Task: estimate the rMS-RPBEl result for orthorhombic Hf2Zr3Al in Amm2, #38.
Answer: D(E) averaged from about 0.4 eV below to about 0.4 eV above E_F 0.883 states/eV per atom and E_mix (ref. Hf5Al and Zr5Al, both P-62m) 2.239 meV atom⁻¹

Task: estimate the WC result for MnFe6CoB4 in Cmm2.
Answer: D(E) averaged from about 0.4 eV below to about 0.4 eV above E_F 0.799 states/eV per atom, spin polarization near the Fermi level -17.33 % and max. atomic spin moment m_s 2.112 μB

Task: estimate the LDA result for a neutral S interstitial in Sn4S5Te3 in P3m1 (36-atom cell).
Answer: D(E) averaged from about 0.4 eV below to about 0.4 eV above E_F 0.252 states/eV per atom

Q: What does MS0 give for neutral V_Al (site 1 of 3) in monoclinic CoPtNi3Al3 in Pm, #6 (24-atom cell)?
A: The D(E) averaged from about 0.4 eV below to about 0.4 eV above E_F is 0.661 states/eV per atom.

Q: What does optB86b-vdW give for neutral V_Ir (next to 12 Ir) in cubic RuIr7 in Fm-3m, #225 (32-atom cell)?
A: The D(E) averaged from about 0.4 eV below to about 0.4 eV above E_F is 0.991 states/eV per atom.

Q: What does rev-vdW-DF2 give for neutral V_Hf (site 2 of 2) in orthorhombic ordered Hf0.75Zr0.25Ru in Pmmm, #47 (32-atom cell)?
A: The D(E) averaged from about 0.4 eV below to about 0.4 eV above E_F is 0.318 states/eV per atom.

Task: estimate the HSE06 result for Y_Ir in L10 NbIr (1 in 16).
Answer: D(E) averaged from about 0.4 eV below to about 0.4 eV above E_F 0.583 states/eV per atom

Q: What does HSE12 give for Hf5Te4 in I4/m?
A: The D(E) averaged from about 0.4 eV below to about 0.4 eV above E_F is 0.439 states/eV per atom.